Relaxed structures from a DFT study of the etch step (*N)3SiF + CH3F(g) → (*N)2SiF2 + *N(CH3) (CH3F breaking the Si-N back bond) on amorphous Si3N4 with 4.3 F and 4.3 NH per nm²

They can include metastable forms, forms that only their symmetry keeps from distorting, and reference structures, such as a clean host or a free molecule. Many lattices were held, and may come from another functional. Learned potentials proposed many of the starting structures, and made any amorphous part.

A slab (1 C, 6 F, 21 H, 41 N and 31 Si atoms), relaxed in r2SCAN+rVV10 with the first 39 atoms held:
100
Lattice="10.7284 0 0 0.5929 10.8538 0 0 0 25" pbc="T T F"
H 2.188 4.547 6
H 5.754 2.33 6.18
H 10.494 4.261 6.169
H 3.997 7.335 6.398
H 6.981 8.052 6.418
H 3.483 2.948 6.589
H 6.258 10.457 6.727
H 5.228 4.859 6.786
Si 1.007 4.577 6.898
H 1.956 8.568 7.009
H 10.335 1.802 7.179
N 3.734 6.919 7.282
Si 5.192 1.868 7.478
N 3.711 2.662 7.536
N 8.811 6.255 7.483
H 2.967 10.382 7.474
N 5.474 0.144 7.553
H 8.732 0.884 7.606
H 11.187 8.916 7.608
N 0.959 6.191 7.706
Si 7.428 7.49 7.714
N 8.138 0.096 7.828
Si 4.791 5.75 7.882
Si 2.231 7.385 7.867
N 10.335 8.554 8.019
N 1.193 3.546 8.275
Si 10.277 6.88 8.401
N 3.258 10.443 8.433
Si 10.619 2.415 8.501
N 6.178 6.616 8.522
Si 6.697 0.455 8.707
N 6.376 2.136 8.839
Si 2.889 3.427 8.774
Si 9.291 9.658 8.783
Si 8.696 4.95 8.914
N 7.897 8.588 8.904
N 9.094 3.269 8.985
N 3.942 4.813 9.137
N 2.371 7.853 9.543
Si 2.268 0.799 9.618
N 0.544 1.14 9.562
Si 3.483 9.262 9.636
Si 7.494 3.034 9.815
N 9.793 5.961 9.792
N 7.268 4.74 9.882
N 3.085 2.27 10.004
N 4.98 8.639 10.026
Si 6.639 8.918 10.035
Si 6.419 6.199 10.212
N 7.103 10.532 10.343
N 9.643 10.516 10.311
Si 3.924 5.096 10.827
N 3.425 10.564 10.81
Si 10.524 0.256 10.89
Si 1.957 7.07 11.109
N 7.051 7.582 11.072
N 5.007 6.292 11.239
N 2.296 5.339 11.28
N 7.786 2.453 11.42
Si 10.016 5.754 11.46
Si 8.425 10.328 11.515
Si 3.657 2.457 11.633
N 4.644 3.804 11.642
Si 4.693 7.945 11.635
N 0.96 9.68 11.616
N 11.099 7.054 11.744
N 10.494 4.11 11.829
N 3.028 7.997 12.145
N 4.746 1.27 12.221
Si 9.421 2.745 12.229
N 10.477 1.358 12.254
Si 1.427 4.244 12.343
Si 4.375 10.708 12.267
Si 10.635 8.568 12.434
N 8.957 8.856 12.363
Si 6.466 1.74 12.487
N 8.705 6.024 12.534
Si 7.919 7.514 12.508
N 2.206 2.71 12.568
H 4.993 4.091 12.551
N 5.269 9.275 12.616
N 7.371 0.374 12.885
Si 2.131 9.361 12.853
Si 1.27 1.397 13.203
H 8.64 5.414 13.339
N 2.925 10.843 13.312
H 5.566 9.139 13.575
F 6.314 2.775 13.691
F 8.981 3.042 13.736
F 1.398 4.936 13.784
F 7.028 7.565 13.834
H 7.983 10.747 13.78
N 0.861 8.785 13.876
H 0.968 8.079 14.593
F 0.788 1.768 14.668
H 8.786 1.114 15.427
H 10.425 10.51 15.361
F 8.431 10.165 15.516
C 8.959 0.113 15.827
H 9.053 0.137 16.913

A slab (1 C, 6 F, 21 H, 41 N and 31 Si atoms), relaxed in r2SCAN+rVV10 with the first 39 atoms held:
100
Lattice="10.7284 0 0 0.5929 10.8538 0 0 0 25" pbc="T T F"
H 2.188 4.547 6
H 5.754 2.33 6.18
H 10.494 4.261 6.169
H 3.997 7.335 6.398
H 6.981 8.052 6.418
H 3.483 2.948 6.589
H 6.258 10.457 6.727
H 5.228 4.859 6.786
Si 1.007 4.577 6.898
H 1.956 8.568 7.009
H 10.335 1.802 7.179
N 3.734 6.919 7.282
Si 5.192 1.868 7.478
N 3.711 2.662 7.536
N 8.811 6.255 7.483
H 2.967 10.382 7.474
N 5.474 0.144 7.553
H 8.732 0.884 7.606
H 11.187 8.916 7.608
N 0.959 6.191 7.706
Si 7.428 7.49 7.714
N 8.138 0.096 7.828
Si 4.791 5.75 7.882
Si 2.231 7.385 7.867
N 10.335 8.554 8.019
N 1.193 3.546 8.275
Si 10.277 6.88 8.401
N 3.258 10.443 8.433
Si 10.619 2.415 8.501
N 6.178 6.616 8.522
Si 6.697 0.455 8.707
N 6.376 2.136 8.839
Si 2.889 3.427 8.774
Si 9.291 9.658 8.783
Si 8.696 4.95 8.914
N 7.897 8.588 8.904
N 9.094 3.269 8.985
N 3.942 4.813 9.137
N 2.371 7.853 9.543
Si 2.232 0.783 9.632
N 0.535 1.146 9.568
Si 3.497 9.255 9.629
Si 7.466 3.051 9.812
N 9.802 5.968 9.794
N 7.269 4.754 9.861
N 3.059 2.265 10.001
N 4.998 8.632 10.014
Si 6.661 8.922 10.047
Si 6.443 6.208 10.205
N 9.663 10.432 10.298
N 7.109 10.541 10.359
Si 3.94 5.093 10.828
N 3.445 10.554 10.826
Si 10.464 0.336 10.94
Si 1.984 7.079 11.126
N 7.094 7.575 11.069
N 5.033 6.28 11.238
N 2.324 5.331 11.344
N 7.657 2.563 11.44
Si 10.057 5.782 11.458
Si 8.459 10.334 11.523
Si 3.699 2.441 11.573
N 4.672 3.791 11.612
Si 4.718 7.924 11.615
N 1.003 9.777 11.675
N 10.52 4.136 11.825
N 0.4 7.097 11.753
N 3.065 8.015 12.147
N 4.773 1.266 12.183
N 10.144 1.381 12.171
Si 9.344 2.791 12.182
Si 4.51 10.649 12.191
Si 1.424 4.194 12.352
N 9 8.875 12.414
Si 6.465 1.764 12.478
H 5.027 4.066 12.523
N 8.752 6.041 12.538
Si 7.964 7.526 12.508
Si 10.691 8.624 12.454
N 5.389 9.226 12.55
N 2.288 2.673 12.62
N 7.272 0.333 12.881
Si 2.191 9.41 12.856
H 8.625 5.378 13.291
N 3.202 10.731 13.43
H 5.67 9.118 13.516
H 7.791 0.222 13.74
F 8.91 3.222 13.693
Si 2.191 1.462 13.791
F 6.279 2.704 13.763
F 7.072 7.548 13.844
F 1.397 4.787 13.859
N 0.942 8.81 13.904
F 0.607 1.407 14.584
H 1.089 8.045 14.55
F 2.905 1.939 15.129
H 0.515 3.318 15.386
H 9.825 2.223 15.66
C 0.174 2.332 15.689
H 0.665 1.937 16.571

A slab (1 C, 6 F, 21 H, 41 N and 31 Si atoms), relaxed in r2SCAN+rVV10 with the first 39 atoms held:
100
Lattice="10.7284 0 0 0.5929 10.8538 0 0 0 25" pbc="T T F"
H 2.188 4.547 6
H 5.754 2.33 6.18
H 10.494 4.261 6.169
H 3.997 7.335 6.398
H 6.981 8.052 6.418
H 3.483 2.948 6.589
H 6.258 10.457 6.727
H 5.228 4.859 6.786
Si 1.007 4.577 6.898
H 1.956 8.568 7.009
H 10.335 1.802 7.179
N 3.734 6.919 7.282
Si 5.192 1.868 7.478
N 3.711 2.662 7.536
N 8.811 6.255 7.483
H 2.967 10.382 7.474
N 5.474 0.144 7.553
H 8.732 0.884 7.606
H 11.187 8.916 7.608
N 0.959 6.191 7.706
Si 7.428 7.49 7.714
N 8.138 0.096 7.828
Si 4.791 5.75 7.882
Si 2.231 7.385 7.867
N 10.335 8.554 8.019
N 1.193 3.546 8.275
Si 10.277 6.88 8.401
N 3.258 10.443 8.433
Si 10.619 2.415 8.501
N 6.178 6.616 8.522
Si 6.697 0.455 8.707
N 6.376 2.136 8.839
Si 2.889 3.427 8.774
Si 9.291 9.658 8.783
Si 8.696 4.95 8.914
N 7.897 8.588 8.904
N 9.094 3.269 8.985
N 3.942 4.813 9.137
N 2.371 7.853 9.543
Si 2.235 0.786 9.631
N 0.538 1.144 9.559
Si 3.492 9.258 9.631
Si 7.467 3.046 9.814
N 9.798 5.97 9.793
N 7.271 4.75 9.87
N 3.062 2.265 10.003
N 4.998 8.644 10.024
Si 6.663 8.922 10.044
Si 6.44 6.206 10.207
N 9.665 10.448 10.299
N 7.111 10.539 10.351
Si 3.936 5.093 10.829
N 3.431 10.555 10.831
Si 10.474 0.345 10.936
Si 1.981 7.076 11.125
N 7.089 7.577 11.069
N 5.027 6.285 11.236
N 2.32 5.333 11.339
N 7.668 2.524 11.432
Si 10.053 5.783 11.457
Si 8.46 10.362 11.518
Si 3.694 2.446 11.581
N 4.678 3.792 11.607
Si 4.715 7.93 11.616
N 0.391 7.104 11.739
N 0.986 9.784 11.689
N 10.519 4.143 11.825
N 3.059 8.018 12.146
N 4.762 1.263 12.198
N 10.184 1.401 12.164
Si 9.354 2.799 12.188
Si 4.485 10.654 12.204
Si 1.423 4.202 12.368
Si 10.676 8.62 12.448
N 8.981 8.892 12.418
Si 6.459 1.777 12.491
H 5.019 4.069 12.522
N 8.747 6.048 12.539
Si 7.955 7.53 12.509
N 2.293 2.686 12.626
N 5.376 9.231 12.577
N 7.354 0.402 12.901
Si 2.18 9.407 12.857
H 8.661 5.41 13.32
N 3.169 10.736 13.44
H 5.502 9.08 13.573
F 6.249 2.749 13.745
F 8.911 3.208 13.692
H 7.766 10.669 13.703
Si 2.215 1.491 13.822
F 1.403 4.828 13.848
F 7.071 7.561 13.85
N 0.936 8.775 13.902
H 9.755 0.701 14.043
H 1.1 7.97 14.497
F 0.723 1.675 14.702
C 10.22 0.789 15.028
F 3.085 1.913 15.076
H 11.26 10.736 15.418
H 9.71 1.431 15.737

A slab (1 C, 6 F, 21 H, 41 N and 31 Si atoms), relaxed in r2SCAN+rVV10 with the first 39 atoms held:
100
Lattice="10.7284 0 0 0.5929 10.8538 0 0 0 25" pbc="T T F"
H 2.188 4.547 6
H 5.754 2.33 6.18
H 10.494 4.261 6.169
H 3.997 7.335 6.398
H 6.981 8.052 6.418
H 3.483 2.948 6.589
H 6.258 10.457 6.727
H 5.228 4.859 6.786
Si 1.007 4.577 6.898
H 1.956 8.568 7.009
H 10.335 1.802 7.179
N 3.734 6.919 7.282
Si 5.192 1.868 7.478
N 3.711 2.662 7.536
N 8.811 6.255 7.483
H 2.967 10.382 7.474
N 5.474 0.144 7.553
H 8.732 0.884 7.606
H 11.187 8.916 7.608
N 0.959 6.191 7.706
Si 7.428 7.49 7.714
N 8.138 0.096 7.828
Si 4.791 5.75 7.882
Si 2.231 7.385 7.867
N 10.335 8.554 8.019
N 1.193 3.546 8.275
Si 10.277 6.88 8.401
N 3.258 10.443 8.433
Si 10.619 2.415 8.501
N 6.178 6.616 8.522
Si 6.697 0.455 8.707
N 6.376 2.136 8.839
Si 2.889 3.427 8.774
Si 9.291 9.658 8.783
Si 8.696 4.95 8.914
N 7.897 8.588 8.904
N 9.094 3.269 8.985
N 3.942 4.813 9.137
N 2.371 7.853 9.543
N 0.52 1.179 9.644
Si 3.493 9.253 9.635
Si 2.238 0.783 9.652
Si 7.467 3.051 9.793
N 9.81 5.958 9.788
N 7.27 4.749 9.859
N 3.05 2.269 10.001
N 4.999 8.634 10.015
Si 6.659 8.908 10.042
Si 6.443 6.203 10.204
N 9.671 10.443 10.316
N 7.121 10.525 10.335
Si 3.949 5.084 10.833
N 3.431 10.544 10.832
Si 10.473 0.312 10.967
Si 2.003 7.065 11.139
N 7.118 7.559 11.053
N 5.035 6.284 11.235
N 7.695 2.524 11.4
N 2.335 5.315 11.356
Si 10.085 5.767 11.447
Si 8.439 10.304 11.517
Si 3.706 2.443 11.574
N 4.712 3.78 11.584
Si 4.717 7.927 11.617
N 0.411 7.095 11.736
N 10.545 4.096 11.79
N 0.995 9.813 11.768
N 4.797 1.245 12.102
N 3.071 8.029 12.147
Si 9.304 2.876 12.189
Si 4.511 10.644 12.2
N 10.097 1.374 12.295
Si 6.454 1.763 12.445
Si 1.461 4.15 12.394
N 9.006 8.861 12.423
H 5.036 4.051 12.509
N 8.771 6.014 12.519
Si 7.975 7.499 12.499
Si 10.71 8.593 12.497
N 5.423 9.218 12.542
N 2.356 2.662 12.669
N 7.315 0.372 12.85
Si 2.225 9.425 12.926
H 8.715 5.417 13.335
H 5.566 9.083 13.539
N 3.264 10.74 13.463
C 10.089 0.811 13.668
F 6.28 2.745 13.684
F 8.842 3.333 13.653
H 7.882 10.769 13.748
H 9.36 0.016 13.8
F 1.36 4.821 13.842
F 7.083 7.513 13.829
H 0.315 0.383 13.927
N 0.987 8.721 13.925
Si 2.523 1.535 13.993
H 9.87 1.581 14.403
H 1.152 7.943 14.551
F 3.875 1.854 14.761
F 1.446 1.825 15.108

A slab (1 C, 6 F, 21 H, 41 N and 31 Si atoms), relaxed in r2SCAN+rVV10 with the first 39 atoms held:
100
Lattice="10.7284 0 0 0.5929 10.8538 0 0 0 25" pbc="T T F"
H 2.188 4.547 6
H 5.754 2.33 6.18
H 10.494 4.261 6.169
H 3.997 7.335 6.398
H 6.981 8.052 6.418
H 3.483 2.948 6.589
H 6.258 10.457 6.727
H 5.228 4.859 6.786
Si 1.007 4.577 6.898
H 1.956 8.568 7.009
H 10.335 1.802 7.179
N 3.734 6.919 7.282
Si 5.192 1.868 7.478
N 3.711 2.662 7.536
N 8.811 6.255 7.483
H 2.967 10.382 7.474
N 5.474 0.144 7.553
H 8.732 0.884 7.606
H 11.187 8.916 7.608
N 0.959 6.191 7.706
Si 7.428 7.49 7.714
N 8.138 0.096 7.828
Si 4.791 5.75 7.882
Si 2.231 7.385 7.867
N 10.335 8.554 8.019
N 1.193 3.546 8.275
Si 10.277 6.88 8.401
N 3.258 10.443 8.433
Si 10.619 2.415 8.501
N 6.178 6.616 8.522
Si 6.697 0.455 8.707
N 6.376 2.136 8.839
Si 2.889 3.427 8.774
Si 9.291 9.658 8.783
Si 8.696 4.95 8.914
N 7.897 8.588 8.904
N 9.094 3.269 8.985
N 3.942 4.813 9.137
N 2.371 7.853 9.543
Si 2.267 0.797 9.619
N 0.543 1.139 9.562
Si 3.483 9.263 9.638
Si 7.495 3.032 9.817
N 9.794 5.96 9.791
N 7.269 4.739 9.883
N 3.083 2.269 10.001
N 4.98 8.639 10.028
Si 6.64 8.916 10.037
Si 6.419 6.199 10.211
N 7.104 10.531 10.344
N 9.644 10.516 10.313
Si 3.923 5.1 10.826
N 3.427 10.565 10.812
Si 10.525 0.258 10.892
Si 1.954 7.074 11.11
N 7.059 7.577 11.067
N 5.008 6.294 11.24
N 2.295 5.342 11.28
N 7.786 2.448 11.422
Si 10.018 5.754 11.46
Si 8.427 10.331 11.516
Si 3.66 2.457 11.625
N 4.644 3.806 11.637
Si 4.687 7.946 11.637
N 0.959 9.682 11.618
N 11.095 7.058 11.743
N 10.497 4.11 11.83
N 3.025 7.998 12.147
N 4.748 1.272 12.208
Si 9.421 2.745 12.235
N 10.481 1.361 12.255
Si 1.43 4.244 12.342
Si 4.381 10.708 12.271
Si 10.634 8.571 12.438
N 8.951 8.859 12.371
Si 6.464 1.741 12.49
H 4.997 4.092 12.544
N 8.706 6.022 12.534
Si 7.919 7.51 12.504
N 2.213 2.71 12.569
N 5.274 9.27 12.615
N 7.39 0.388 12.892
Si 2.127 9.364 12.859
Si 1.271 1.398 13.204
H 8.635 5.404 13.333
N 2.927 10.844 13.315
H 5.529 9.15 13.588
F 6.302 2.782 13.69
F 8.976 3.052 13.735
F 1.406 4.934 13.785
F 7.031 7.56 13.835
H 7.893 10.725 13.756
N 0.856 8.789 13.878
H 0.958 8.089 14.601
F 0.81 1.783 14.671
F 5.177 0.174 14.997
H 4.037 1.854 14.993
C 4.486 1.169 15.713
H 3.717 0.681 16.311
H 5.21 1.69 16.339

A slab (1 C, 6 F, 21 H, 41 N and 31 Si atoms), relaxed in r2SCAN+rVV10 with the first 39 atoms held:
100
Lattice="10.7284 0 0 0.5929 10.8538 0 0 0 25" pbc="T T F"
H 2.188 4.547 6
H 5.754 2.33 6.18
H 10.494 4.261 6.169
H 3.997 7.335 6.398
H 6.981 8.052 6.418
H 3.483 2.948 6.589
H 6.258 10.457 6.727
H 5.228 4.859 6.786
Si 1.007 4.577 6.898
H 1.956 8.568 7.009
H 10.335 1.802 7.179
N 3.734 6.919 7.282
Si 5.192 1.868 7.478
N 3.711 2.662 7.536
N 8.811 6.255 7.483
H 2.967 10.382 7.474
N 5.474 0.144 7.553
H 8.732 0.884 7.606
H 11.187 8.916 7.608
N 0.959 6.191 7.706
Si 7.428 7.49 7.714
N 8.138 0.096 7.828
Si 4.791 5.75 7.882
Si 2.231 7.385 7.867
N 10.335 8.554 8.019
N 1.193 3.546 8.275
Si 10.277 6.88 8.401
N 3.258 10.443 8.433
Si 10.619 2.415 8.501
N 6.178 6.616 8.522
Si 6.697 0.455 8.707
N 6.376 2.136 8.839
Si 2.889 3.427 8.774
Si 9.291 9.658 8.783
Si 8.696 4.95 8.914
N 7.897 8.588 8.904
N 9.094 3.269 8.985
N 3.942 4.813 9.137
N 2.371 7.853 9.543
Si 2.237 0.793 9.639
N 0.518 1.118 9.566
Si 3.478 9.268 9.653
Si 7.492 3.036 9.82
N 9.794 5.945 9.775
N 7.277 4.744 9.882
N 4.985 8.657 10.035
Si 6.645 8.93 10.042
N 3.01 2.293 10.051
Si 6.436 6.204 10.208
N 9.681 10.433 10.326
N 7.137 10.535 10.362
Si 3.984 5.077 10.82
N 3.366 10.562 10.845
Si 10.542 0.215 10.922
Si 1.986 7.04 11.077
N 7.061 7.593 11.08
N 5.04 6.289 11.249
N 2.356 5.332 11.273
N 7.801 2.434 11.409
Si 10.046 5.715 11.426
N 4.839 3.757 11.471
Si 8.465 10.257 11.534
Si 3.742 2.486 11.606
Si 4.718 7.946 11.641
N 0.388 7.018 11.659
N 10.559 4.074 11.784
N 0.937 9.677 11.78
N 3.054 7.95 12.119
N 4.734 1.238 12.225
N 10.467 1.35 12.247
Si 9.451 2.745 12.208
Si 4.276 10.717 12.336
H 5.25 4.043 12.355
Si 1.473 4.284 12.355
N 8.986 8.797 12.419
Si 6.481 1.682 12.46
N 8.736 5.976 12.51
Si 7.939 7.464 12.509
Si 10.66 8.461 12.482
N 5.217 9.288 12.644
N 2.516 2.958 12.753
N 7.372 0.31 12.881
Si 2.146 9.204 12.94
H 8.661 5.35 13.303
N 2.838 10.745 13.437
Si 0.753 0.881 13.615
H 5.607 9.17 13.57
F 6.346 2.705 13.68
F 9 3.069 13.704
F 1.291 5.082 13.738
H 7.638 0.018 13.81
F 7.02 7.488 13.818
N 0.943 8.419 13.895
H 3.937 4.026 14
C 3.213 3.205 14.07
H 1.129 7.534 14.35
H 3.748 2.303 14.366
F 10.494 0.018 14.517
F 0.869 2.124 14.59
H 2.499 3.454 14.842

A slab (1 C, 6 F, 21 H, 41 N and 31 Si atoms), relaxed in r2SCAN+rVV10 with the first 39 atoms held:
100
Lattice="10.7284 0 0 0.5929 10.8538 0 0 0 25" pbc="T T F"
H 2.188 4.547 6
H 5.754 2.33 6.18
H 10.494 4.261 6.169
H 3.997 7.335 6.398
H 6.981 8.052 6.418
H 3.483 2.948 6.589
H 6.258 10.457 6.727
H 5.228 4.859 6.786
Si 1.007 4.577 6.898
H 1.956 8.568 7.009
H 10.335 1.802 7.179
N 3.734 6.919 7.282
Si 5.192 1.868 7.478
N 3.711 2.662 7.536
N 8.811 6.255 7.483
H 2.967 10.382 7.474
N 5.474 0.144 7.553
H 8.732 0.884 7.606
H 11.187 8.916 7.608
N 0.959 6.191 7.706
Si 7.428 7.49 7.714
N 8.138 0.096 7.828
Si 4.791 5.75 7.882
Si 2.231 7.385 7.867
N 10.335 8.554 8.019
N 1.193 3.546 8.275
Si 10.277 6.88 8.401
N 3.258 10.443 8.433
Si 10.619 2.415 8.501
N 6.178 6.616 8.522
Si 6.697 0.455 8.707
N 6.376 2.136 8.839
Si 2.889 3.427 8.774
Si 9.291 9.658 8.783
Si 8.696 4.95 8.914
N 7.897 8.588 8.904
N 9.094 3.269 8.985
N 3.942 4.813 9.137
N 2.371 7.853 9.543
Si 2.267 0.799 9.619
N 0.543 1.14 9.563
Si 3.483 9.262 9.637
Si 7.494 3.034 9.815
N 9.794 5.961 9.792
N 7.268 4.74 9.882
N 3.084 2.27 10.003
N 4.98 8.639 10.027
Si 6.639 8.918 10.036
Si 6.419 6.2 10.211
N 7.103 10.532 10.343
N 9.642 10.514 10.313
Si 3.924 5.096 10.827
N 3.425 10.564 10.811
Si 10.523 0.256 10.892
Si 1.956 7.071 11.11
N 7.053 7.58 11.07
N 5.007 6.293 11.239
N 2.296 5.34 11.28
N 7.787 2.452 11.419
Si 10.016 5.754 11.46
Si 8.424 10.328 11.518
Si 3.658 2.458 11.632
N 4.645 3.804 11.641
Si 4.69 7.945 11.636
N 0.959 9.681 11.618
N 11.098 7.055 11.744
N 10.495 4.11 11.827
N 3.027 7.998 12.146
N 4.746 1.27 12.221
Si 9.422 2.745 12.228
N 10.478 1.359 12.256
Si 1.428 4.245 12.343
Si 4.375 10.708 12.267
Si 10.634 8.567 12.436
N 8.955 8.856 12.368
Si 6.467 1.741 12.487
N 8.706 6.023 12.534
Si 7.918 7.511 12.507
N 2.207 2.711 12.568
H 4.993 4.091 12.551
N 5.269 9.275 12.616
N 7.373 0.377 12.887
Si 2.129 9.363 12.857
Si 1.271 1.399 13.205
H 8.629 5.404 13.331
N 2.925 10.844 13.312
H 5.564 9.138 13.576
F 6.315 2.777 13.69
F 8.98 3.048 13.733
F 1.399 4.937 13.783
F 7.021 7.558 13.83
H 7.978 10.757 13.786
N 0.858 8.787 13.879
H 0.965 8.081 14.596
F 0.791 1.774 14.669
H 10.353 10.608 15.318
H 8.772 1.242 15.504
F 8.363 10.325 15.606
C 8.938 0.224 15.859
H 9.115 0.208 16.934

A slab (1 C, 6 F, 21 H, 41 N and 31 Si atoms), relaxed in r2SCAN+rVV10 with the first 39 atoms held:
100
Lattice="10.7284 0 0 0.5929 10.8538 0 0 0 25" pbc="T T F"
H 2.188 4.547 6
H 5.754 2.33 6.18
H 10.494 4.261 6.169
H 3.997 7.335 6.398
H 6.981 8.052 6.418
H 3.483 2.948 6.589
H 6.258 10.457 6.727
H 5.228 4.859 6.786
Si 1.007 4.577 6.898
H 1.956 8.568 7.009
H 10.335 1.802 7.179
N 3.734 6.919 7.282
Si 5.192 1.868 7.478
N 3.711 2.662 7.536
N 8.811 6.255 7.483
H 2.967 10.382 7.474
N 5.474 0.144 7.553
H 8.732 0.884 7.606
H 11.187 8.916 7.608
N 0.959 6.191 7.706
Si 7.428 7.49 7.714
N 8.138 0.096 7.828
Si 4.791 5.75 7.882
Si 2.231 7.385 7.867
N 10.335 8.554 8.019
N 1.193 3.546 8.275
Si 10.277 6.88 8.401
N 3.258 10.443 8.433
Si 10.619 2.415 8.501
N 6.178 6.616 8.522
Si 6.697 0.455 8.707
N 6.376 2.136 8.839
Si 2.889 3.427 8.774
Si 9.291 9.658 8.783
Si 8.696 4.95 8.914
N 7.897 8.588 8.904
N 9.094 3.269 8.985
N 3.942 4.813 9.137
N 2.371 7.853 9.543
Si 2.266 0.798 9.617
N 0.543 1.14 9.562
Si 3.482 9.262 9.637
Si 7.494 3.035 9.816
N 9.794 5.96 9.792
N 7.269 4.741 9.882
N 3.085 2.268 10.002
N 4.98 8.644 10.031
Si 6.639 8.916 10.037
Si 6.418 6.199 10.211
N 7.104 10.531 10.346
N 9.644 10.515 10.313
Si 3.927 5.091 10.829
N 3.423 10.565 10.81
Si 10.525 0.258 10.893
Si 1.958 7.07 11.111
N 7.055 7.579 11.071
N 5.005 6.295 11.229
N 2.298 5.34 11.283
N 7.786 2.454 11.422
Si 10.017 5.754 11.459
Si 8.426 10.328 11.516
Si 3.663 2.46 11.627
N 4.658 3.8 11.636
Si 4.686 7.941 11.638
N 0.958 9.682 11.62
N 11.097 7.056 11.742
N 10.497 4.11 11.826
N 3.025 8 12.146
N 4.747 1.268 12.222
Si 9.424 2.747 12.233
N 10.482 1.362 12.256
Si 1.43 4.246 12.342
Si 4.374 10.706 12.265
Si 10.636 8.568 12.437
N 8.954 8.859 12.374
Si 6.463 1.753 12.488
N 8.71 6.025 12.537
Si 7.919 7.511 12.507
N 2.215 2.714 12.57
H 4.934 4.121 12.564
N 5.269 9.271 12.62
N 7.378 0.386 12.886
Si 2.127 9.363 12.859
Si 1.274 1.401 13.206
H 8.614 5.393 13.322
N 2.927 10.844 13.314
H 5.51 9.117 13.593
F 6.307 2.768 13.708
F 8.977 3.049 13.734
F 1.385 4.931 13.789
F 7.04 7.569 13.842
H 7.996 10.764 13.776
N 0.857 8.786 13.88
F 4.428 5.274 14.162
H 0.963 8.087 14.602
F 0.812 1.793 14.67
H 3.589 3.631 15.013
C 4.058 4.568 15.319
H 4.962 4.381 15.898
H 3.348 5.183 15.872

A slab (1 C, 6 F, 21 H, 41 N and 31 Si atoms), relaxed in r2SCAN+rVV10 with the first 39 atoms held:
100
Lattice="10.7284 0 0 0.5929 10.8538 0 0 0 25" pbc="T T F"
H 2.188 4.547 6
H 5.754 2.33 6.18
H 10.494 4.261 6.169
H 3.997 7.335 6.398
H 6.981 8.052 6.418
H 3.483 2.948 6.589
H 6.258 10.457 6.727
H 5.228 4.859 6.786
Si 1.007 4.577 6.898
H 1.956 8.568 7.009
H 10.335 1.802 7.179
N 3.734 6.919 7.282
Si 5.192 1.868 7.478
N 3.711 2.662 7.536
N 8.811 6.255 7.483
H 2.967 10.382 7.474
N 5.474 0.144 7.553
H 8.732 0.884 7.606
H 11.187 8.916 7.608
N 0.959 6.191 7.706
Si 7.428 7.49 7.714
N 8.138 0.096 7.828
Si 4.791 5.75 7.882
Si 2.231 7.385 7.867
N 10.335 8.554 8.019
N 1.193 3.546 8.275
Si 10.277 6.88 8.401
N 3.258 10.443 8.433
Si 10.619 2.415 8.501
N 6.178 6.616 8.522
Si 6.697 0.455 8.707
N 6.376 2.136 8.839
Si 2.889 3.427 8.774
Si 9.291 9.658 8.783
Si 8.696 4.95 8.914
N 7.897 8.588 8.904
N 9.094 3.269 8.985
N 3.942 4.813 9.137
N 2.371 7.853 9.543
Si 2.267 0.799 9.619
N 0.543 1.14 9.562
Si 3.482 9.263 9.637
Si 7.495 3.032 9.816
N 9.794 5.96 9.792
N 7.269 4.739 9.884
N 3.086 2.269 10.001
N 4.98 8.64 10.029
Si 6.64 8.916 10.037
Si 6.419 6.198 10.212
N 7.105 10.531 10.345
N 9.643 10.517 10.313
Si 3.923 5.098 10.826
N 3.427 10.565 10.81
Si 10.526 0.257 10.894
Si 1.953 7.073 11.11
N 7.057 7.578 11.068
N 5.007 6.293 11.243
N 2.295 5.341 11.28
N 7.787 2.445 11.418
Si 10.015 5.752 11.46
Si 8.426 10.331 11.516
Si 3.66 2.456 11.63
N 4.645 3.804 11.636
Si 4.685 7.946 11.636
N 0.958 9.676 11.611
N 11.094 7.055 11.744
N 10.493 4.109 11.828
N 3.024 7.996 12.149
N 4.752 1.266 12.206
Si 9.423 2.74 12.234
N 10.483 1.357 12.259
Si 1.427 4.24 12.336
Si 4.373 10.71 12.27
Si 10.633 8.57 12.435
N 8.951 8.86 12.372
Si 6.461 1.747 12.486
H 5.012 4.089 12.538
N 8.705 6.023 12.536
Si 7.919 7.511 12.504
N 2.208 2.709 12.56
N 5.27 9.273 12.619
N 7.379 0.386 12.892
Si 2.123 9.365 12.856
Si 1.279 1.399 13.215
H 8.627 5.4 13.33
N 2.923 10.839 13.309
H 5.511 9.125 13.593
F 6.31 2.794 13.678
F 8.975 3.049 13.733
F 1.405 4.93 13.782
F 7.031 7.566 13.835
H 7.972 10.753 13.776
N 0.85 8.796 13.876
H 0.948 8.115 14.616
F 0.8 1.796 14.671
H 4.065 3.894 14.876
F 3.842 1.907 15.2
C 3.674 3.218 15.64
H 2.609 3.397 15.787
H 4.227 3.343 16.573
